First-principles data

HSE06 gives the (001) face of tetragonal K₂TlVSe₄ (I-42m) (19.1 Å thick film) a calculated bandgap of 1.87 eV.
GLLB-SC predicts that cubic BeZn₃S₄ (P-43m) has a calculated bandgap of 4.47 eV.